First-principles data

Compound & Symmetry & Theory & Remark & Result \\
\hline
Lu$_2$RuO$_5$ & C2/m & r²SCAN & the magnetic order is undecided & highest magnetic moment on any atom 0.59 Bohr magnetons; net magnetization 0.12 T; energetic preference for ferromagnetism over the lowest-lying alternative ordering -1 meV per magnetic atom \\
Na$_2$NiSc$_2$O$_5$ & R3m & r²SCAN & the magnetic order is undecided & highest magnetic moment on any atom 1.60 Bohr magnetons; net magnetization 0.21 T \\
Cr2GeTe3 & P63/mmc & r²SCAN+rVV10 & - & highest magnetic moment on any atom 3.79 Bohr magnetons; net magnetization 0.64 T; magnitude of the spin polarization at the Fermi level 99 %; energetic preference for ferromagnetism over the lowest-lying alternative ordering 86 meV per magnetic atom \\
Cu$_9$CoO$_5$ & P2/c & r²SCAN+rVV10 & the magnetic order is undecided & highest magnetic moment on any atom 1.77 Bohr magnetons; net magnetization 0.00 T; energetic preference for ferromagnetism over the lowest-lying alternative ordering -1 meV per magnetic atom \\